DFT results

| Crystal | Theory | Remark | Calculated electronic band gap, tail states included [eV] |
|---|---|---|---|
| amorphous In-Ti oxide (In:Ti = 5:1) | HISS | a learned potential made the glass; not checked against measurements; larger cells give narrower gaps | 3.57 |